Simulation summary

Within rev-vdW-DF2, the TS geometry for migration of atomic boron into W(100) (between the most favorable site in the first 2.15 Å below the surface and the most favorable one 2.15–4.3 Å down, 1.2 B atoms/nm²) is found to have a maximum relaxation distance of any host atom of 0.42 Å and an elastic energy of the host crystal of 2.63 eV.
Within rev-vdW-DF2, the transition state for diffusion of N into the Si-terminated hexagonal MoSi2(10-11) surface (N adlayer at 9.8 atoms nm⁻², 7 per cell, its weakest-bound atom between the most stable site no deeper than 2.15 Å and the most stable site 2.15–4.3 Å deep, other adatoms left on the surface) (remark: the layer reconstructs the surface, and other reconstructions may be lower) is found to have a maximum displacement of a substrate atom due to all N atoms in the supercell of 1.65 Å and a host-lattice strain energy per cell due to all N atoms of 6.59 eV.
Within rev-vdW-DF2, the TS geometry for migration of atomic oxygen into Pt(111) (weakest-bound O_ads of 5 per cell (10.6 atoms nm⁻²), between its minimum-energy sites on the surface and in the first 2.15 Å below, coadsorbates staying on the surface) (remark: the layer reconstructs the surface, and other reconstructions may be lower) is found to have a maximum displacement of a substrate atom due to all O atoms in the supercell of 1.62 Å and a host-lattice strain energy per cell due to all O atoms of 5.17 eV.